First-principles data

compound & symmetry & method & remark & mixing energy relative to CsTiCl$_{3}$ and CsTiI$_{3}$ in the Pm-3m structure [meV/atom] \\
\hline
CsTiICl$_{2}$ & P4/mmm & RPBE & doubtful: it includes the strain energy of another functional's geometry & 32.39 \\